* monoclinic zirconium(IV) oxide (P2$_{1}$/c, #14), Ca–N defect pair (Ca$_\text{Zr}$–N$_\text{O}$), charge +2, spin 1/2, on the O site with 3 Zr at a mean 2.09 Å, about C1 symmetry, nucleus: Zr with 7 O at 2.04 to 2.32 Å, 3.12 Å from the atom with the most spin: r2SCAN on HSE06 geometries (remark: the isotropic part lacks core polarization; in a test radical the isotropic part was over 25% off the all-electron value) axial ⁹¹Zr hyperfine coupling b (A∥ = a + 2b) -2.28 MHz